DFT results

## Ca2HfPbO6 (P21/c), (010) surface, 8.7 Å film
HISS results
calculated band gap: 3.8 eV

## monoclinic AgSr₂ (C2/m)
r²SCAN results
calculated band gap: 0.0 eV

## tetragonal PdSr₂ (I4/mcm), (101) surface, 12.7 Å film
r²SCAN results
N(E) within ~0.2 eV of E_F: 0.544 states/eV per atom

## Ni2CuAl (I4/mmm), (100) surface, 3.7 Å film
mBEEF results
WF: 4.7 eV

## monoclinic AlGaIn₂Se₆ (C2/c), (001) surface, 10.5 Å film
r²SCAN results
conduction band minimum below the vacuum level: 4.5 eV

## Rb2PBr5 (I4mm)
PBEsol results
calculated minimum direct energy gap: 2.503 eV

## hexagonal AgCo₃ (P-6m2)
WC results
N(E) within ~0.2 eV of E_F: 0.976 states/eV per atom
Fermi-surface average of v_F: 2.844 10⁵ m/s
spin polarisation in the vicinity of the Fermi level: -64.58 %
largest atomic spin magnetic moment: 1.623 μB

## LaPO4 (P21/c), neutral La vacancy, 24-atom cell, from the pure elements
HSE06 results
remark: doubtful: it includes the strain energy of another functional's geometry
ΔE_f: 16.7 eV

## Ca3Au8Sn3 (P-1)
r²SCAN results
unit cell dimension a: 4.634 Å
unit cell dimension b: 8.708 Å
cell length c: 8.794 Å

## rhombohedral Ga₄InAsSb₄ (R3m)
PBEsol results
volume: 29 Å³ per atom

## Mg3Zn2Sn (P4/mmm)
PBEsol+D3(BJ) results
remark: doubtful: it includes the strain energy of another functional's geometry
formation energy from the elements: -0.1 eV per atom

## HfNb2Mo (P4/mmm), (110) surface, 6.8 Å film
TM results
calculated band gap: 0.0 eV

## trigonal GaAlN₂ (P3m1), (11-20) surface, 4.7 Å film
PBEsol results
surface formation energy: 2.2 J/m^2

## rutile germanium(IV) oxide (P4₂/mnm), molybdenum replacing germanium, 1 in 16
rev-vdW-DF2+U results
remark: doubtful: differences from other cells or methods may come from unequal k-meshes, smearings or other settings
largest atomic spin magnetic moment: 1.834 μB

## orthorhombic FeReP (Pnma), (010) surface, 7.5 Å film
TM results
WF: 4.9 eV

## cubic InAgNi₄ (F-43m), palladium replacing silver, 1 in 4
AM05 results
remark: not the ground state; doubtful
N(E) within ~0.4 eV of E_F: 1.096 states/eV per atom